Si2N2O, recoiling N atom, sinoite structure, axes c < b < a, bonded to 3 Si, 200-atom cell at 0 K, kicked about 3° off the line of one of its bonds, towards that neighbour, 3° from pointing at a bonded neighbour, 167° from the c axis, on a line that passes 0.1 Å from the Si atom 1.7 Å ahead
functional: r²SCAN molecular dynamics
remark: this method missed its lab check in oxides; a lower window of damage may have been missed; from the kinematics of one head-on collision with a free atom
kinematic threshold energy Eth of incident H ions for any lasting lattice damage: 283 eV
kinematic threshold energy Eth of incident He ions for any lasting lattice damage: 102 eV
kinematic threshold energy Eth of incident B ions for any lasting lattice damage: 72.0 eV
kinematic threshold energy Eth of incident F ions for any lasting lattice damage: 72.5 eV
kinematic threshold energy Eth of incident Ar ions for any lasting lattice damage: 92.1 eV
kinematic threshold energy Eth of incident As ions for any lasting lattice damage: 133 eV

SiO2, Si primary knock-on atom (PKA), α-quartz prototype, PKA CN = 4 (O), N = 180 atoms, T = 0 K, v0 along [0.27 -1 0.73 -0.64], 49° to a PKA→neighbor bond, impact parameter b = 1.2 Å for O 3.3 Å downrange
functional: r²SCAN molecular dynamics
remark: this method missed its lab check in oxides; from the kinematics of one head-on collision with a free atom
kinematic threshold energy Eth of incident H ions for any lasting lattice damage: 256 eV
kinematic threshold energy Eth of incident He ions for any lasting lattice damage: 78.3 eV
kinematic threshold energy Eth of incident B ions for any lasting lattice damage: 42.6 eV
kinematic threshold energy Eth of incident F ions for any lasting lattice damage: 35.5 eV
kinematic threshold energy Eth of incident Ar ions for any lasting lattice damage: 35.3 eV
kinematic threshold energy Eth of incident As ions for any lasting lattice damage: 43.1 eV

Sb2Te3, Te primary knock-on atom (PKA), tetradymite structure, PKA bonded to 6 Sb, 140-atom supercell at 0 K, r2SCAN+rVV10 lattice constants, recoil direction [0.09 0.91 -1 -0.23], 41° off the nearest bond direction, impact parameter 0.9 Å to the Te atom 4.3 Å ahead
functional: r²SCAN molecular dynamics
remark: not checked against measurements; from the kinematics of one head-on collision with a free atom
kinematic threshold energy Eth of incident H ions for any lasting lattice damage: 527 eV
kinematic threshold energy Eth of incident He ions for any lasting lattice damage: 139 eV
kinematic threshold energy Eth of incident B ions for any lasting lattice damage: 56.9 eV
kinematic threshold energy Eth of incident F ions for any lasting lattice damage: 36.3 eV
kinematic threshold energy Eth of incident Ar ions for any lasting lattice damage: 22.6 eV
kinematic threshold energy Eth of incident As ions for any lasting lattice damage: 17.6 eV

GaP (space group No. 216), Ga primary knock-on atom (PKA), 144-atom cell, T = 0 K, struck atom bound to 4 P atoms, initial momentum tilted about 3° from [-1-1-1] and 68° from the direction of a bonding partner, P atom 4.0 Å forward along the recoil axis at a lateral offset of 2.1 Å
functional: r²SCAN molecular dynamics
remark: not checked against measurements; from the kinematics of one head-on collision with a free atom
kinematic threshold energy Eth of incident H ions for any lasting lattice damage: 169 eV
kinematic threshold energy Eth of incident He ions for any lasting lattice damage: 46.4 eV
kinematic threshold energy Eth of incident B ions for any lasting lattice damage: 20.5 eV
kinematic threshold energy Eth of incident F ions for any lasting lattice damage: 14.1 eV
kinematic threshold energy Eth of incident Ar ions for any lasting lattice damage: 10.3 eV
kinematic threshold energy Eth of incident As ions for any lasting lattice damage: 9.53 eV

BN, B primary knock-on atom (PKA), hexagonal BN structure, bonded to 3 N, 192-atom cell at 0 K, at r2SCAN+rVV10's lattice, kicked about 3° off [10-10], 59° from pointing at a bonded neighbour, on a line that passes 0.1 Å from the N atom 2.9 Å ahead
functional: r²SCAN molecular dynamics
remark: not checked against measurements; from the kinematics of one head-on collision with a free atom
kinematic threshold energy Eth of incident H ions for any lasting lattice damage: 207 eV
kinematic threshold energy Eth of incident He ions for any lasting lattice damage: 81.8 eV
kinematic threshold energy Eth of incident B ions for any lasting lattice damage: 64.5 eV
kinematic threshold energy Eth of incident F ions for any lasting lattice damage: 69.8 eV
kinematic threshold energy Eth of incident Ar ions for any lasting lattice damage: 96.2 eV
kinematic threshold energy Eth of incident As ions for any lasting lattice damage: 146 eV